Simulation summary

GePt₂SnSr in P4/nmm
functional: DFT (r2SCAN)
principal component of the electric field gradient at the germanium site: -3.51 ×10²¹ V/m²
EFG asymmetry parameter η at the Ge site: 0.00
abs(CQ) for Ge: 16.6 MHz
highest Ge NQR frequency: 2.77 MHz

Ba₂Pt₆SbSn in C2/m
functional: DFT (r2SCAN)
number of electrons in occupied 5p states per Ba atom: 6.0
barycentre of the filled part of the Ba 5p band referenced to the Fermi energy: -13.49 eV
number of electrons in occupied 5d states per Pt atom: 9.2
barycentre of the filled part of the Pt 5d band referenced to the Fermi energy: -3.10 eV
number of electrons in occupied 5s states per Sn atom: 1.4
barycentre of the filled part of the Sn 5s band referenced to the Fermi energy: -8.40 eV

LiNbO₆U in P2₁/c
functional: hybrid DFT (HSE06)
calculated band gap: 3.74 eV

Cu₃MnO₆ in Cmmm
functional: r2SCAN+U
worst-axis ρ0λ: 226 ×10⁻¹⁶ Ω m²
spin polarization of the current: 69 %

Rb₂ReS₄ in Pnma
functional: r2SCAN+rVV10
magnetic moment: 0.14 μB/atom

Al₅RhRu₄ in P4/mmm
functional: DFT (r2SCAN)
shear modulus: 118 GPa
modulus of elasticity: 301 GPa
ν: 0.27
ρ_calc: 8.05 g cm⁻³
B: 221 GPa
universal anisotropy index A^U: 0.08

GaMg₂Ni in P6₃/mmc
functional: DFT (r2SCAN)
shear modulus: 48.1 GPa
modulus of elasticity: 119 GPa
ν: 0.24
ρ_calc: 4.45 g cm⁻³
B: 72.3 GPa
universal anisotropy index A^U: 0.33

Fr2MnBr5 in I4mm
functional: r2SCAN+U+rVV10
ΔHf: -1.48 eV atom⁻¹